Simulation summary

Calculations on a neutral Si antisite on the Ge site (SiGe) (site 1 of 2) in ordered Ge0.75Si0.25O2 (Cmmm) (24-atom cell, μi = μi(pure element)) with DFT-r2SCAN (remark: doubtful: it includes the strain energy of another functional's geometry) yield a defect formation energy of -2.67 eV.